Calculated properties

Formula; Space group; Case; Theory; Remark; Result
CCH2OH* + O* -> CCHOH* + OH* on Ru (0001); -; -; rev-vdW-DF2; this method missed its lab check; activation barrier from the separately adsorbed reactants 1.35 eV
an O vacancy in amorphous InGaZnO4 of low density (5.24 g/cm³); -; mean over sites; HISS; "a learned potential made the glass; not checked against measurements"; "transition level below conduction band (+2/0) 0.52 eV; transition level below conduction band (+2/0, after any downhill hop at each charge) 0.35 eV; transition level below conduction band (+2/0, with both charges kept at one site) 0.58 eV"
Mo; Im-3m; under (110)[1-10] shear, all other stress components relaxed; RPBE; not checked against measurements; engineering shear strain at the peak stress 15.9 %
oxidative attack of H2O2 on the Si–Si bond of Si(SiH3)2(OH)–SiH3 (a cluster representing silicon) in water; -; 1 M etchant, +6 explicit H2O, multi-step oxidation; PBE0-D3(BJ)/SMD//B3LYP-D4; this method missed its lab check; "Gibbs energy barrier at 25 °C (largest rise from the reactants or any minimum reached first) 82.6 kJ/mol; log10 of the Eyring rate per bond in s⁻¹ (25 °C, 1 mol/L of etchant) -1.7"
α-quartz SiO2; P3221; P on Si's site next to interstitial O, charge 0, spin 1/2, about C2 symmetry, nucleus: O with 1 Si at 1.61 Å and 1 P at 1.65 Å, 2.14 Å from the atom with the most spin, mean of 2 alike; PBEsol on HSE06 geometries; -; "isotropic ¹⁷O hyperfine coupling a -12.1 MHz; axial ¹⁷O hyperfine coupling b (A∥ = a + 2b) -26.7 MHz; quadrupole coupling eQVzz/h of ¹⁷O -6.06 MHz; net spin on the atom (in its Voronoi cell) 0.153 electrons"
amorphous HfO2 with 6.7 F per nm²; -; reaction Hf(hfac)2* + 2 F* → Hf vacancy + HfF2(hfac)2(g) at a top Hf atom (originally bonded to 5 F and 1 O), 1.19 nm² cell; ωB97M-V//r²SCAN+rVV10; "not checked against measurements; crowded by its periodic images; one patch of a glass that a learned potential made; the surface is metastable, as it has a lower form"; desorption energy of the etch product 4.77 eV
HCl/TiO2(110) (rutile, 5.2 molecules nm⁻² adsorbed on the clean surface); -; removal of one surface atom as H2O(g), in-plane supercell area: 1.15 nm2; HSE06//r²SCAN+rVV10; "not checked against measurements; a rebuilt layer, which a real surface needn't reach; an upper bound; sensitive to the slab's thickness"; removal energy (at the easiest site found, with any ligands taken from the surface) 0.93 eV
Si(100)-(2×1), with one Cl on each dimer atom; -; "O atom (in C3H6O; bonded to C, and to Si of the surface) of reacted acetone (inserted into a surface Si-Si bond), coverage 0.85 per nm²"; PBEsol ΔSCF on r²SCAN+rVV10 geometries; "not checked against measurements; other products may be lower"; core-level O 1s binding-energy shift (relative to O bonded to C in gaseous acetone) -0.73 eV
Si(001)-(2×1) with all other surface sites capped by H; -; "reaction SiH2CH3* + H* → SiH2* + CH4(g) (elimination from an adsorbed fragment; the group's CH3 leaves with the other site's H) at neighbouring atoms of two dimers in one row (Ge-SiH2CH3 and Ge-H), 2.36 nm² simulation cell"; ωB97M-V//r²SCAN+rVV10; not checked against measurements; reaction energy (to the separated products, at the best site found) 0.97 eV
TiN (100) surface, bare before adsorption, with 5.6 × 10¹⁴ O atoms/cm² adsorbed; -; removal of one surface atom as Ti(g), in-plane supercell area: 0.71 nm2; r²SCAN+rVV10; "not checked against measurements; a rebuilt layer, which a real surface needn't reach; an upper bound"; removal energy (at the easiest site found, with any ligands taken from the surface) 11.77 eV
amorphous 2:1:2 indium-gallium-zinc oxide; -; O atom (neighbours Zn at 1.95 Å (which has 4 O), In at 2.09 Å (6 O), In at 2.16 Å (6 O), In at 2.26 Å (6 O)), defect-free, melt-quenched sample 2, broadened by 1 eV, energy scale aligned to the experimental peak of ZnO; r²SCAN with half a core hole; "such values missed their lab check; a learned potential made the glass"; "onset of the O K-edge absorption (where the cross-section reaches 0.25 Mb) 531.90 eV; centroid of the O K-edge absorption (over 528 to 548 eV) 538.67 eV; peak energy of the O K-edge absorption (1st of 2 peaks) 534.2 eV; peak energy of the O K-edge absorption (2nd of 2 peaks) 539.8 eV"
Rh(CH2CHCH2)(CO)2* + H* -> Rh(CO)2* + CH3CHCH2* on Rh (111); -; -; rev-vdW-DF2; DFT didn't follow the whole path; "Rh-C distance in the transition state (breaking bond) 2.23 Å; C-H distance in the transition state (forming bond) 1.58 Å; magnitude of the transition state's imaginary frequency (rigid slab) 820 cm-1; net Bader charge on the adsorbate in the transition state -0.35 e; zero-point correction to the forward barrier -0.09 eV"
Y-substituted Al0.67Sc0.33N in the layered hexagonal phase, kept flat, with Y at 8.33% cation-site occupancy; -; -1% biaxial strain relative to the wurtzite phase's (0001) plane, one Al28Sc16Y4N48 SQS cell; r²SCAN; not checked against measurements; "lattice constant a 3.295 Å; lattice constant c 4.646 Å"
amorphous indium gallium zinc oxide (In:Ga:Zn = 1:1:4 in atomic ratio) with interstitial hydrogen; -; mean value over the sites; HSE06 (relaxed in HSE06); "a learned potential made the glass; probably too shallow; leaves out levels buried in the valence band, so may be too shallow"; filled Kohn-Sham level of H relative to the conduction band minimum (charge -1) -2.01 eV